Computed values

formula	system	theory	remark	result
Ir_3 on bare Si(100)-p(2×2) with tilted (buckled) dimers	lowest form found, including any reaction with the surface	DFT (PBEsol)	the same calculation in r2SCAN+rVV10 missed its lab check; an atom lies within the surface; it reacts with the surface, and a lower structure may well be missing	formation energy per atom with respect to bulk metal 0.01 eV; binding energy per atom relative to free atoms (positive = bound) 8.36 eV
aqueous reaction of HCl with the In-silicate model cluster [In(OH)3-OSi(OH)3]⁻ to break the In-O bond	3 further explicit waters, etchant at 1 mol/L, its parts already together, a path on which the metal first binds the new group	r2SCAN-D4/SMD//B3LYP-D4	this method missed its lab check; includes the metal's uptake of water; the metal may hold too few waters; forms with a further bridge, which can be much lower, were left out	free energy of the pre-reaction complex with respect to the isolated reactants at 25 °C -54.0 kJ mol⁻¹; Gibbs free energy of the first transition state (In-Cl bond formation) relative to the separated reactants at 25 °C -45.6 kJ mol⁻¹; free energy of intermediate 1 (bond not yet cleaved, new ligand other than water bound to the metal) at 25 °C with respect to the separated reactants -72.5 kJ mol⁻¹; free energy of the second transition state (2 hydrogen transfers) with respect to the isolated reactants at 25 °C -50.1 kJ mol⁻¹; Gibbs free energy change at 25 °C from the separated reactants to the second intermediate, with the bond intact and a new non-water ligand on the metal center -62.9 kJ mol⁻¹; relative Gibbs energy of TS3 (In-O scission, 25 °C, separated reactants = 0) -53.3 kJ mol⁻¹
MoO2Br2 on the (110) surface of molybdenum precovered with 3.6 C2H5 species per nm²	1.12 nm² cell	optB88-vdW//rev-vdW-DF2	the same calculation in rev-vdW-DF2 missed its lab check on clean surfaces; the layer rearranges into a higher form than its reference, and a lower one may exist; it may split as it lands	adsorption energy difference from the bare surface (positive if weaker) 0.67 eV
gaseous phosphorus pentafluoride (PF5)	P atom (bonded to 5 F), isolated molecule	PBEsol ΔSCF on r2SCAN+rVV10 geometries	-	binding energy Eb of the phosphorus 2p3/2 level with respect to the vacuum level on a scale anchored to one measured peak 144.01 eV; ΔBE(P 2p3/2) vs. gas-phase PH3 (reference P bonded to 3 H) 6.97 eV
[YCl(OH)(H2O)6]⁺ cation in water	dodecahedral, singlet	B3LYP-D4/C-PCM with 12 explicit outer waters	a species may have a lower form	mean bond length ⟨Y–Cl⟩ 2.865 Å; mean Y–OH bond distance 2.254 Å; mean bond length ⟨Y–Ow⟩ 2.446 Å; total number of HBs donated to the outer solvating waters 9; number of H-bonds accepted by the solute from the outer waters 5
Ru(CO)5 adsorbed on Ru(0001) already carrying 10.1 H adatoms per square nanometre	1.59 nm² cell	rev-vdW-DF2	a ligand is bound by another atom than usual; an adsorbed state may be short-lived; it may split as it lands; the search may have missed a lower arrangement of the layer	net QTAIM charge on the adsorbate -1.09 e; adsorption-induced work function shift Δφ 0.29 eV; largest harmonic frequency of the adsorbed species 2035 cm⁻¹
clean Cu(111)	reaction [C4H9S]* + Hf(NO3)4 → NO3* + [C4H9S]Hf(NO3)3 at a full inhibitor layer of butanethiol (bound by BuSH → C4H9S* + ½ H2; 6.1 per nm²), less one molecule per cell,, 1.48 nm² cell	rev-vdW-DF2//r2SCAN+rVV10	not checked against measurements; from a constrained structure, not a true saddle; the products lie above the transition state	transition-state energy relative to the separated reactants 1.71 eV
gas-phase protolysis WH2Cp2 + HI → WH2CpI + CpH	-	transition-state theory with Eckart tunneling on r2SCAN-D4//ωB97X-D3(BJ)	the same calculation in ωB97M-V missed its lab check on rates	log10 k at 100 °C (high-pressure limit, k in cm³ molecule⁻¹ s⁻¹) -23.8; log10 k at 200 °C (high-pressure limit, k in cm³ molecule⁻¹ s⁻¹) -21.3; log10 k at 300 °C (high-pressure limit, k in cm³ molecule⁻¹ s⁻¹) -19.9; log10 k at 400 °C (high-pressure limit, k in cm³ molecule⁻¹ s⁻¹) -18.9
bilayer of α-In2Se3 (fourfold side up) on α-In2Se3 (fourfold side down) midway between AbBcA BaCcB and AbBcA CbAaC stacking	at +4% biaxial strain, sites lettered from the bottom, anions in capitals	r2SCAN+rVV10	not checked against measurements	stacking energy with respect to AbBcA BaCcB 29.53 meV per unit cell; interlayer distance between facing atomic planes 3.122 Å
SiCl3N(CH3)2* → SiCl2N(CH3)2* + Cl* step on the Si-terminated RhSi(011) slab (MnP prototype, axes b < a < c)	-	RPBE//rev-vdW-DF2	the reactant is unbound in this method, so this means little	barrier height from the adsorbed reactant to the transition state 0.64 eV
amorphous SiO2 with 4.1 OH per nm²	reaction [C2H3O2]* + HfCp2Me2 → Me* + [C2H3O2]Hf(C5H5)2Me (HfCp2Me2 = bis(cyclopentadienyl)dimethylhafnium) at a full inhibitor layer of acetic acid (bound by AcOH + OH* → C2H3O2* + H2O; 3.4 per nm²), less one molecule per cell,, 1.45 nm² cell, gas at 10 Pa	transition-state theory on r2SCAN+rVV10	not checked against measurements; from a constrained structure, not a true saddle; one patch of a glass that a learned potential made; the slab has a lower form; the true top may be higher; with estimated vibrations	log10(net TOF / s⁻¹) at 150 °C, without competing reactions -14.4; log10(net TOF / s⁻¹) at 250 °C, without competing reactions -12.0; log10(net TOF / s⁻¹) at 350 °C, without competing reactions -10.4
wurtzite GaN	point defect Sr(Ga)	HSE06 hybrid DFT	not checked against measurements	E_ZPL (electron capture, initial charge 0) 2.53 eV; Franck–Condon shift for electron capture at charge 0 0.60 eV; average phonon energy for electron capture in charge state 0 54 meV; lower bound on the HR factor for electron capture at charge 0 11.2; classical barrier for electron capture by multiphonon emission at a center of charge 0 1.54 eV; vertical emission energy for radiative electron capture by the 0 state 1.92 eV